Task: estimate the PBEsol result for Ir_4 supported on CH$_{3}$-passivated Si(111), every top-layer Si atom capped by a single CH$_{3}$ (best structure from the search, no reaction with the substrate) (remark: the same calculation in r2SCAN+rVV10 missed its lab check; may include a change of the surface itself; an atom lies within the surface; includes the cost of raising sunken adatoms to the surface; rests on an intact structure that is metastable against reacting with the surface).
Answer: binding energy per atom against isolated adatoms (positive if bound) -0.39 eV and energy to detach one atom as an isolated adatom 1.29 eV

Task: estimate the r2SCAN+rVV10 result for Sb_3 cluster on the bare TiN(111) surface with Ti as the outermost layer (best structure from the search, no reaction with the substrate) (remark: this method missed its lab check; the slab's magnetism may be an artefact).
Answer: binding energy per atom against isolated adatoms (positive if bound) 0.02 eV, energy to detach one atom as an isolated adatom 0.06 eV and binding energy per atom against free atoms (positive if bound) 4.85 eV

Task: estimate the rev-vdW-DF2 result for a 4-atom W cluster on bare α-Al2O3(0001) (lowest form found, unreacted with the surface) (remark: the same calculation in r2SCAN+rVV10 missed its lab check).
Answer: binding energy per atom against isolated adatoms (positive if bound) 3.12 eV, energy to detach one atom as an isolated adatom 4.47 eV, energy per atom relative to the bulk metal 3.09 eV, binding energy per atom against free atoms (positive if bound) 5.64 eV and energy to split into adsorbed clusters of 2 and 2 atoms 5.55 eV

Task: estimate the rev-vdW-DF2 result for W_2/α-cristobalite SiO$_{2}$(101), Cl coverage 4.9 per nm² (best structure from the search, no reaction with the substrate) (remark: the same calculation in r2SCAN+rVV10 missed its lab check; rests on an intact structure that is metastable against reacting with the surface).
Answer: binding energy per atom against isolated adatoms (positive if bound) 2.59 eV, energy to detach one atom as an isolated adatom 5.18 eV, energy per atom relative to the bulk metal 5.83 eV and binding energy per atom against free atoms (positive if bound) 2.90 eV

Q: What does RPBE give for Ag_3 cluster adsorbed on Al(111) (best structure from the search, no reaction with the substrate) (remark: the same calculation in r2SCAN+rVV10 missed its lab check)?
A: The binding energy per atom against isolated adatoms (positive if bound) is 0.15 eV, the energy to detach one atom as an isolated adatom is 0.26 eV, the energy per atom relative to the bulk metal is 0.11 eV and the binding energy per atom against free atoms (positive if bound) is 1.91 eV.

Task: estimate the RPBE result for Sn_2 cluster adsorbed on W(110) (best structure from the search, no reaction with the substrate) (remark: the same calculation in r2SCAN+rVV10 missed its lab check).
Answer: binding energy per atom against isolated adatoms (positive if bound) 0.10 eV, energy to detach one atom as an isolated adatom 0.20 eV and binding energy per atom against free atoms (positive if bound) 3.99 eV

Q: What does PBEsol give for a 5-atom Ni cluster on bare θ-TaN(0001), ending in Ta (lowest form found, unreacted with the surface) (remark: the same calculation in r2SCAN+rVV10 missed its lab check)?
A: The binding energy per atom against isolated adatoms (positive if bound) is 0.12 eV, the energy to detach one atom as an isolated adatom is 0.29 eV, the energy per atom relative to the bulk metal is -0.31 eV, the binding energy per atom against free atoms (positive if bound) is 5.77 eV and the energy to split into adsorbed clusters of 3 and 2 atoms is 0.36 eV.

Task: estimate the HSE06+D3(BJ)//r2SCAN+rVV10 result for Ti_6/1T-HfS$_{2}$ (monolayer) (best structure from the search, no reaction with the substrate) (remark: the same calculation in r2SCAN+rVV10 missed its lab check; the program warned about an electronic state; its magnetic state differs between methods).
Answer: binding energy per atom against isolated adatoms (positive if bound) -0.15 eV, binding energy per atom against free atoms (positive if bound) 3.84 eV and energy to split into adsorbed clusters of 4 and 2 atoms 0.28 eV

Task: estimate the r2SCAN+rVV10 result for Rh_2/β-Si$_{3}$N$_{4}$(0001) (bare surface) (best structure from the search, no reaction with the substrate) (remark: this method missed its lab check; the surface is metastable, as it has a lower form).
Answer: binding energy per atom against isolated adatoms (positive if bound) 0.13 eV, energy to detach one atom as an isolated adatom 0.26 eV, energy per atom relative to the bulk metal 0.61 eV and binding energy per atom against free atoms (positive if bound) 5.17 eV

Q: What does RPBE give for a 3-atom Ta cluster on bare NiSi(010), in the setting Pnma, whose b is the shortest axis (lowest-energy motif found, surface reactions not excluded) (remark: the same calculation in r2SCAN+rVV10 missed its lab check; may include a change of the surface itself; it reacts with the surface, and a lower structure may well be missing; the thin slab distorts; the surface is metastable, as it has a lower form)?
A: The binding energy per atom against isolated adatoms (positive if bound) is 0.30 eV, the energy per atom relative to the bulk metal is 0.20 eV and the binding energy per atom against free atoms (positive if bound) is 7.27 eV.

Task: estimate the PBEsol result for In_4/(2×2)-O/Ru(0001) (θ_O = 0.25 ML, O at hcp sites) (best structure from the search, no reaction with the substrate) (remark: the same calculation in r2SCAN+rVV10 missed its lab check).
Answer: binding energy per atom against isolated adatoms (positive if bound) 0.11 eV, energy to detach one atom as an isolated adatom -0.01 eV, binding energy per atom against free atoms (positive if bound) 3.21 eV and energy to split into adsorbed clusters of 2 and 2 atoms 0.01 eV

Task: estimate the rev-vdW-DF2 result for Bi_4 cluster on monolayer MoS$_{2}$ (best structure from the search, no reaction with the substrate) (remark: the same calculation in r2SCAN+rVV10 missed its lab check).
Answer: binding energy per atom against isolated adatoms (positive if bound) 2.01 eV, energy to detach one atom as an isolated adatom 3.24 eV, binding energy per atom against free atoms (positive if bound) 2.42 eV and energy to split into adsorbed clusters of 2 and 2 atoms 2.90 eV